isolated NH$_3$ molecule on free-standing 1L h-BN with an 16-atom pyrene-type pore whose 10 rim atoms are each bonded to one H, the relaxed defect's two sides differ, and one is called the upper, in its physisorption well on the way out below by HSE06-D3(BJ) on r2SCAN+rVV10 geometries -> calculated gap between the filled and empty levels at Γ (in a periodic sheet of 122 atoms) 5.64 eV